harmonic transition-state theory on RPBE//rev-vdW-DF2 gives the reaction C2H2* → 2 CH* on Si-terminated C54-TiSi2(111) a log10(k_1/s⁻¹), forward step, T = 200 °C of -0.9, a log10(k_1/s⁻¹), forward step, T = 300 °C of 1.6, a log10(k_1/s⁻¹), forward step, T = 400 °C of 3.3, a log10 k_b (s⁻¹ per site, unit coverages) at 300 °C of 4.0 and a common logarithm of the reaction probability per molecule striking the surface from the gas at 300 °C of -0.3.